When HfSnO₄ in P2/c, no. 13 (wavelength: 193, thickness: 2000, diameter: 80, bias: 5, gap: HSE06, bands: semilocal) is calculated with HSE06, with r2SCAN's spin-orbit correction, the calculated bandgap of the photodiode absorber is 5.21 eV.

We ran HSE06, with r2SCAN's spin-orbit correction on CsGa₅Sb₆ in Pnn2, no. 34 (wavelength: 670, thickness: 2000, diameter: 20, bias: 3, gap: HSE06, bands: semilocal) and found that its calculated bandgap of the photodiode absorber is 1.02 eV.

When Hg3HfTe2Br6 in P-3m1 (wavelength: 355, thickness: 2000, diameter: 50, bias: 3, gap: HSE06, bands: semilocal) is calculated with HSE06, with r2SCAN's spin-orbit correction, the calculated bandgap of the photodiode absorber is 3.24 eV.

We ran HSE06, with r2SCAN's spin-orbit correction on Li2Cd(CN2)2 in P-3m1 (wavelength: 277, thickness: 2000, diameter: 50, bias: 3, gap: HSE06, bands: semilocal) and found that its calculated bandgap of the photodiode absorber is 4.24 eV.

When BaCdZnAs2 in Pnma (wavelength: 940, thickness: 600, diameter: 5, bias: 1.2, gap: HSE06, bands: hse06) is calculated with HSE06, with r2SCAN's spin-orbit correction, the calculated bandgap of the photodiode absorber is 0.94 eV.

We ran HSE06, with r2SCAN's spin-orbit correction on PbSn7O16 in Cmmm and found that its calculated bandgap of the photodiode absorber is 2.36 eV.

We ran HSE06, with r2SCAN's spin-orbit correction on RbTaS₂ in P6₃/mmc, no. 194 (wavelength: 850, thickness: 1500, diameter: 20, bias: 2, gap: HSE06, bands: hse06) and found that its calculated bandgap of the photodiode absorber is 1.12 eV.

We ran HSE06, with r2SCAN's spin-orbit correction on PbGa2O5 in P21/c (wavelength: 355, thickness: 2000, diameter: 80, bias: 5, gap: HSE06, bands: semilocal) and found that its calculated bandgap of the photodiode absorber is 2.29 eV.

We ran HSE06, with r2SCAN's spin-orbit correction on ZnIn2S4 in P2/m and found that its calculated bandgap of the photodiode absorber is 2.77 eV.

When Cd₂(CN₂)S in P4̄m2, no. 115 (wavelength: 389, thickness: 2000, diameter: 50, bias: 3, gap: HSE06, bands: semilocal) is calculated with HSE06, with r2SCAN's spin-orbit correction, the calculated bandgap of the photodiode absorber is 2.65 eV.

We ran HSE06, with r2SCAN's spin-orbit correction on ZrGe2N4 in R-3m (wavelength: 355, thickness: 2000, diameter: 50, bias: 3, gap: HSE06, bands: semilocal) and found that its calculated bandgap of the photodiode absorber is 2.59 eV.

We ran HSE06, with r2SCAN's spin-orbit correction on Zn₄Ge₃Se₁₀ in I4̄2d, no. 122 and found that its calculated bandgap of the photodiode absorber is 2.29 eV.

When NaLiZn4In2Te8 in P-42m (wavelength: 470, thickness: 400, diameter: 20, bias: 0.8, gap: HSE06, bands: semilocal) is calculated with HSE06, with r2SCAN's spin-orbit correction, the calculated bandgap of the photodiode absorber is 1.71 eV.

When ZnBeO₂ in P4₁2₁2, no. 92 (wavelength: 193, thickness: 1200, diameter: 40, bias: 3, gap: HSE06, bands: semilocal, electron mobility: 186) is calculated with HSE06, without spin-orbit coupling (remark: with an input set by hand), the calculated bandgap of the photodiode absorber is 4.62 eV.

When NdGaO3 in Pnma (wavelength: 193, thickness: 2000, diameter: 80, bias: 5, gap: HSE06, bands: semilocal) is calculated with HSE06, without spin-orbit coupling (remark: 4f levels left out), the calculated bandgap of the photodiode absorber is 5.59 eV.

We ran HSE06, with r2SCAN's spin-orbit correction on wurtzite CdSe in P63mc and found that its calculated bandgap of the photodiode absorber is 1.47 eV.